Simulation summary

A nearest-neighbor Ga(As)–Si(As) pair in zinc-blende gallium(III) arsenide (charge 0, spin 1/2, about C1 symmetry, nucleus: As with 4 Ga at 2.45 to 2.47 Å, 4.01 Å from the atom with the most spin) was studied in HSE06 (remark: sensitive to the k-mesh; the isotropic part lacks core polarization; in a test radical the isotropic part was over 25% off the all-electron value), where its ⁷⁵As hyperfine principal component A_1 (ordered by increasing magnitude) equals 1.82 MHz, its principal HFCC A(⁷⁵As), intermediate in magnitude equals 4.69 MHz and its principal HFCC A(⁷⁵As), greatest in magnitude equals 79.8 MHz.